Compound & Case & Functional & Remark & C 1s BE shift vs. C bonded to 3 H and N in Sn(NMe2)4(g) [eV] \\
\hline
silanol-terminated SiO2 (α-cristobalite, (101) face) with 4.9 single ≡Si–OH sites per nm² & C atom (in C4H12N2Sn; bonded to 3 H and N; C-N 1.44 Å) of the adsorbed product of the step O-Sn(NMe2)3* + H → O-Sn(NMe2)2* + HNMe2 (earlier: Sn(NMe2)4 binds at O-H and loses NMe2 as HNMe2), 0.61 nm⁻² coverage & PBEsol ΔSCF on r2SCAN+rVV10 geometries & not checked against measurements; the product may have lower forms & 0.55 \\